Simulation summary

HSE06 predicts that a (101) film of Fe4CoSi (about 11 Å thick (on the ordered crystal's own axes), with Ni for the outermost Fe) has a mean density of states in a window of roughly ±0.2 eV centred on E_F of 0.238 states/eV per atom, a DOS spin polarization near E_F of -13.61 % and a largest single-site spin moment (m_max) of 3.143 μ_B.
MGGAC predicts that the (10-10) face of Cu3Al in P63/mmc, #194 (8.9 Å film) has a mean density of states in a window of roughly ±0.2 eV centred on E_F of 0.280 states/eV per atom.
HSE06 predicts that the (100) face of BaRhPdSb2 in P4/nmm, #129 (9.4 Å film) has a mean density of states in a window of roughly ±0.2 eV centred on E_F of 0.559 states/eV per atom.
HISS predicts that La2Ir2Pt2P3 in I-4m2, #119 has a mean density of states in a window of roughly ±0.2 eV centred on E_F of 0.238 states/eV per atom.